Task: estimate the r2SCAN meta-GGA result for ordered Cu₄Sn₀.₅Ge₀.₅ (No. 89).
Answer: ρ_calc 8.266 g/cc, average nearest-neighbor distance ⟨dNN⟩ 2.432 Å, a-axis length 4.880 Å, unit-cell parameter c 5.902 Å, mean interatomic distance between germanium and its 8 nearest neighbouring atoms 2.581 Å and mean interatomic distance between tin and its 8 nearest neighbouring atoms 2.633 Å

Q: What does DFT (PBEsol) give for the (010) surface of Pd5Ag (Cmmm) (5.9 Å film) (remark: doubtful)?
A: The density of states within about 0.2 eV of the Fermi energy is 1.569 states/eV per atom.

Task: estimate the r2SCAN meta-GGA result for the (110) surface of UCo (No. 199) (4.4 Å film) (remark: doubtful).
Answer: vacuum work function 3.23 eV

Q: What does DFT (PBEsol) give for Ga₃Al₃AsSb₅ (No. 6)?
A: The a-axis length is 7.420 Å, the cell length b is 4.292 Å and the unit-cell parameter c is 10.49 Å.

Measurements on undoped NiMoO4 (C2/m) find a band gap of 2.2 eV.
Task: estimate the HSE06 hybrid DFT result for Cd at the Ni position (site 1 of 2) in α-NiMoO₄ (No. 12) (1 in 4).
Answer: theoretical widest gap in the density of states around EF 4.333 eV, theoretical energy gap between occupied and unoccupied states 4.333 eV, M_tot per cell 6 Bohr magnetons and highest spin magnetic moment among all atomic sites 1.745 Bohr magnetons

Q: What does r2SCAN meta-GGA give for a neutral Rh antisite on the Pd site in Fe₄RhPd₄ (No. 139) (27-atom cell)?
A: The density of states within about 0.4 eV of the Fermi energy is 0.697 states/eV per atom, the spin polarization near EF is -55.28 %, the M_tot per cell is 45.89 Bohr magnetons and the highest spin magnetic moment among all atomic sites is 3.333 Bohr magnetons.

Q: What does HSE06 hybrid DFT give for the (010) surface of Pd2SnP (Pnma) (9.2 Å film)?
A: The theoretical band gap Eg is 0.00 eV.

Q: What does HISS give for the (100) surface of ordered In₀.₆Ga₀.₄As₀.₆Sb₀.₄ (No. 44) (4.3 Å film)?
A: The electron affinity (EA) is 3.82 eV.